Calculated properties

We ran PBEsol on rhombohedral intermetallic V3Ru2Fe2 [R-3m] and found that its isotropic aggregate VS is 3.157 km/s and its Debye temperature derived from elastic moduli is 455.2 K.

We ran PBEsol on Rb2CaZn2Se3S [Cm] and found that its isotropic aggregate VS is 2.008 km/s and its Debye temperature derived from elastic moduli is 222.5 K.

We ran PET-MAD-S 1.6 (machine-learned potential) on monoclinic Au2Sc2Ba2Te5Se [Pm] and found that its isotropic aggregate VS is 1.718 km/s and its Debye temperature derived from elastic moduli is 182.4 K.

When CsRb2Cr3Se6 [Cm] is calculated with HSE06, the isotropic aggregate VS is 2.364 km/s and the Debye temperature derived from elastic moduli is 265.5 K.

When Be2GeSiAs2P2 [P1] is calculated with MACE-MPA-0+D3(BJ) (machine-learned potential), the isotropic aggregate VS is 3.572 km/s and the Debye temperature derived from elastic moduli is 453.9 K.

We ran SevenNet-l3i5 (machine-learned potential) on tetragonal Cr8B3C [P422] and found that its isotropic aggregate VS is 4.279 km/s and its Debye temperature derived from elastic moduli is 676.6 K.

We ran PET-OMat-S (machine-learned potential) on Ba2CuNi3P8 [P-4m2] and found that its isotropic aggregate VS is 2.755 km/s and its Debye temperature derived from elastic moduli is 349.5 K.

When NbMo3Al4 [I4mm] is calculated with SevenNet-l3i5 (machine-learned potential), the isotropic aggregate VS is 2.574 km/s and the Debye temperature derived from elastic moduli is 344.9 K.